Calculated properties

Compound & Symmetry & Case & Functional & Result & experimental value \\
\hline
Lu5Gd3O12 & P1, #1 & - & r²SCAN & electrons per atom (filled shells, Lu 4f) 14; band centre from the valence band top (filled shells, Lu 4f) -1.69 eV; electrons per atom (filled shells, O 2p) 4.9; band centre from the valence band top (filled shells, O 2p) -1.94 eV & - \\
Ga4MnHgSe8 & C2, #5 & - & HSE & calculated least direct gap 2.16 eV; calculated band gap with spin-orbit coupling 2.06 eV & - \\
A15 Nb3Pt & Pm-3n & - & r²SCAN & mean Bader basin volume (Nb) 15.3 Å³; mean Bader basin volume (Pt) 23.3 Å³ & - \\
skutterudite Ru4PrP12 & - & - & r²SCAN & mean Bader charge (Pr) 1.78 e; mean Bader charge (Ru) 0.06 e; mean Bader charge (P) -0.17 e & - \\
Ag3In2GaSe6 & C2 & - & r2SCAN+rVV10 & bulk over shear modulus 4.24; longitudinal sound speed 3.55 km/s; transverse sound speed 1.51 km/s; mean sound speed 1.70 km/s; Debye temperature 170 K; minimum lattice thermal conductivity 0.41 W/(m K) & - \\
CaBi2O10P2 & Fdd2, #43 & - & r²SCAN & volume 14.3 Å³/atom & - \\
Ca2MgRh5B2 & P4/mbm & - & r²SCAN & electrons per atom (filled shells, Rh 4d) 8.5; band centre from the Fermi level (filled shells, Rh 4d) -2.40 eV; electrons per atom (filled shells, B 2p) 2.4; band centre from the Fermi level (filled shells, B 2p) -4.05 eV & - \\
V2NpPoO8 & Cm, #8 & - & r2SCAN+U & sizes of spin moments (with spin-orbit coupling, Np) 3.05 μB; net spin moment (with spin-orbit coupling) 4.75 μB per formula unit & - \\
MnWNbTa & F-43m, #216 & - & r²SCAN & states at the Fermi level per eV per atom of its element (Ta 5d) 0.24; states at the Fermi level per eV per atom of its element (Nb 4d) 0.24; states at the Fermi level per eV per atom of its element (W 5d) 0.29; states at the Fermi level per eV per atom of its element (Mn 3d) 0.57 & - \\
PuSr2O4 & Pbam, #55 & - & r²SCAN & magnetic moment 0.00 μB/atom & - \\
In4Pt4Dy & P63/mmc, #194 & - & r²SCAN & wavelength (dip in reflectance) 400 nm; reflectance (dip in reflectance) 40 % & - \\
TlCsIBr & R3m, #160 & - & r2SCAN+rVV10 & hole mass (in the ab plane) 4.8 m_e; hole mass (along c) 1.1 m_e & - \\
Co2Y13 & P-1, #2 & - & r²SCAN & states at the Fermi level per eV per atom of its element (Y 4d) 0.94; states at the Fermi level per eV per atom of its element (Co 3d) 0.42 & - \\
Pt9Y2Ba & R-3m, #166 & - & r²SCAN & colour CIELAB (L*) 82; colour CIELAB (a*) -1; colour CIELAB (b*) 5; colour CIELAB (C*) 5 & - \\
CdCa2N2 & I4/mmm, #139 & - & r²SCAN & electron mass (in the ab plane) 0.57 m_e & - \\
Cd2BaCs3Cl9 & P-3m1, #164 & - & r2SCAN+rVV10 & hole mass (in the ab plane) 1.1 m_e; hole mass (along c) 1.2 m_e & - \\
Mn2V3WP6O24 & P1, #1 & - & r2SCAN+U & field gradient Vzz (W) -34.7 ×10²¹ V/m²; field gradient's asymmetry (W) 0.04 & - \\
GaAu2Ag6 & C2/m, #12 & - & r²SCAN & electrons per atom (filled shells, Ga 4p) 2.5; band centre from the Fermi level (filled shells, Ga 4p) -4.03 eV & - \\
AlHo & Pbcm, #57 & - & r²SCAN & mean Bader charge (Ho) 1.19 e; mean Bader charge (Al) -1.19 e & - \\
NiFeGe & P63/mmc, #194 & - & r²SCAN & field gradient Vzz (Ge) 8.03 ×10²¹ V/m²; field gradient's asymmetry (Ge) 0.23; quadrupole coupling size (Ge) 38.1 MHz; highest NQR line (Ge) 6.32 MHz & - \\
AgSn4 & P4/nbm & 119Sn Mössbauer spectrum & r²SCAN & isomer shift against CaSnO3 or SnO2 (Sn) 2.72 mm/s; quadrupole splitting (Sn) -0.51 mm/s; field gradient Vzz (Sn) 6.13 ×10²¹ V/m²; field gradient's asymmetry (Sn) 0.08 & - \\
PbTlIrH6 & P3m1, #156 & - & r²SCAN & nearest neighbours (Ir–H) 1.66 Å; nearest neighbours (Pb–H) 2.51 Å; nearest neighbours (Tl–H) 2.66 Å & - \\
KGeAsSe3 & P21/m, #11 & - & r2SCAN+rVV10 & distance to the next valence band 0.66 eV & - \\
MoF3 & R-3c, #167 & - & r2SCAN+U & shear modulus 20.1 GPa; Young's modulus 47.7 GPa; Poisson ratio 0.19; density 4.48 g/cm³; hydrostatic bulk modulus 22.2 GPa; universal anisotropy index 5.6 & density = 4.64 g/cm³ (hexagonal, 298 K) \\